Relaxed structures from a DFT study of the gas-phase insertion RhCl3 + GeH2 → Rh(GeH2Cl)Cl2

They can include metastable forms and fragments. Learned potentials proposed many of the starting structures.

A free molecule (3 Cl, 1 Ge, 2 H and 1 Rh atoms, triplet), relaxed in ωB97X-D3(BJ):
7
pbc="F F F"
Rh -1.309 -0.906 -0.063
Cl -1.882 0.002 1.861
Cl -0.747 -1.818 -1.983
Cl 0.309 2.124 -0.949
Ge 0.73 0.334 0.141
H 1.068 0.703 1.582
H 1.83 -0.438 -0.587

A free molecule (3 Cl, 1 Ge, 2 H and 1 Rh atoms, singlet), relaxed in ωB97X-D3(BJ):
7
pbc="F F F"
Rh -1.244 0.059 -0.495
Cl 0.055 0.571 -2.203
Cl -1.841 -1.944 -1.186
Cl -0.298 1.965 0.86
Ge 0.665 -0.042 0.735
H 2.07 0.075 0.163
H 0.593 -0.683 2.127
